Simulation summary

## one Hf atom on free-standing monolayer 1H-MoS2 with a 21.8° tilt boundary of pentagons and heptagons, with S-S bonds
rev-vdW-DF2 on r²SCAN+rVV10 geometries results
remark: the same calculation in r2SCAN+rVV10 missed its lab check
binding energy (at its deepest site, against the free atom, positive if bound): 8.22 eV
energy relative to an adatom on the pristine sheet (at its deepest site): -5.61 eV

## Pd adatom on a free-standing 1T-HfS2 monolayer with a nearest-neighbour S divacancy across the layer, one vacancy in the top and one in the bottom face
r²SCAN+rVV10 results
remark: this method missed its lab check
binding energy (at its deepest site, against the free atom, positive if bound): 5.39 eV
energy relative to the free atom (at the transition state for passing through): -4.01 eV
energy relative to bulk Pd (at its deepest site): -0.95 eV
energy relative to bulk Pd (at the transition state for passing through): 0.43 eV
energy relative to an adatom on the pristine sheet (at its deepest site): -1.71 eV
energy relative to an adatom on the pristine sheet (at the transition state for passing through): -0.34 eV

## one Ga atom on free-standing pristine monolayer 1T-PtS2
r²SCAN+rVV10 results
remark: this method missed its lab check
binding energy (at its deepest site, against the free atom, positive if bound): 3.02 eV
energy relative to the free atom (at the transition state for passing through): 0.60 eV
energy relative to bulk Ga (at its deepest site): 0.01 eV
energy relative to bulk Ga (at the transition state for passing through): 3.63 eV

## lone Zn atom on a free-standing graphene sheet with a 555777-type double vacancy
RPBE on r²SCAN+rVV10 geometries results
remark: the same calculation in r2SCAN+rVV10 missed its lab check
binding energy (at its deepest site, against the free atom, positive if bound): -0.11 eV
energy relative to the free atom (at the transition state for passing through): 5.80 eV
energy relative to an adatom on the pristine sheet (at its deepest site): 0.01 eV
energy relative to an adatom on the pristine sheet (at the transition state for passing through): 5.70 eV

## NiAl (nickel monoaluminide) [Pm-3m], defect pair formed by two off-centre C-on-Ni substitutionals, CsCl-type, 108-site cell, d(pair) = 3.62 Å, d(lattice sites) = 4.96 Å, 1 shared host NN, 1 Ni + 4 Al around each C
PBEsol on rescaled r²SCAN geometries results
remark: not checked against measurements; the lone C has another site of nearly the same energy; may include binding to the vacancy beside C
binding energy (positive if they attract): -0.009 eV

## single aluminum adatom on an unsupported perfect monolayer of h-BN
rev-vdW-DF2 on r²SCAN+rVV10 geometries results
remark: the same calculation in r2SCAN+rVV10 missed its lab check
binding energy (at its deepest site, against the free atom, positive if bound): 0.32 eV
energy relative to the free atom (at the transition state for passing through): 5.34 eV

## Cu (copper) [Fm-3m], Ti_Cu-C_i pair, separated by 1.93 Å, 4 host atoms adjacent to both, 5 Cu around C, 108-site supercell
PBEsol on rescaled r²SCAN geometries results
remark: not checked against measurements
binding energy (positive if they attract): 0.773 eV

## one Mn atom on free-standing monolayer h-BN with a six-atom hole (one ring)
rev-vdW-DF2 on r²SCAN+rVV10 geometries results
remark: the same calculation in r2SCAN+rVV10 missed its lab check
binding energy (at its deepest site, against the free atom, positive if bound): 4.85 eV
energy relative to an adatom on the pristine sheet (at its deepest site): -4.69 eV

## single Li atom on freestanding pristine monolayer 1H-MoTe2
rev-vdW-DF2 on r²SCAN+rVV10 geometries results
remark: the same calculation in r2SCAN+rVV10 missed its lab check
binding energy (at its deepest site, against the free atom, positive if bound): 1.33 eV
energy relative to the free atom (at the transition state for passing through): 0.16 eV

## one Mg atom on free-standing monolayer h-BN with a four-atom hole (one N and its three neighbours) whose 6 rim atoms are replaced by O
HSE06+rVV10 on r²SCAN+rVV10 geometries results
remark: the same calculation in r2SCAN+rVV10 missed its lab check
binding energy (at its deepest site, against the free atom, positive if bound): 0.23 eV
energy relative to an adatom on the pristine sheet (at its deepest site): -0.07 eV

## single Ag atom on freestanding graphene with a V3 defect
r²SCAN+rVV10 results
remark: this method missed its lab check
binding energy (at its deepest site, against the free atom, positive if bound): 3.45 eV
energy relative to the free atom (at the transition state for passing through): -2.24 eV
energy relative to bulk Ag (at its deepest site): -0.29 eV
energy relative to bulk Ag (at the transition state for passing through): 0.92 eV
energy relative to an adatom on the pristine sheet (at its deepest site): -3.18 eV
energy relative to an adatom on the pristine sheet (at the transition state for passing through): -1.97 eV

## Ni adatom on a free-standing 1T-PtS2 monolayer with a nearest-neighbour S divacancy across the layer, one vacancy in the top and one in the bottom face
rev-vdW-DF2 on r²SCAN+rVV10 geometries results
remark: the same calculation in r2SCAN+rVV10 missed its lab check; the empty opening is metastable
binding energy (at its deepest site, against the free atom, positive if bound): 4.52 eV
energy relative to the free atom (at the transition state for passing through): -3.30 eV
energy relative to an adatom on the pristine sheet (at its deepest site): -1.35 eV
energy relative to an adatom on the pristine sheet (at the transition state for passing through): -0.13 eV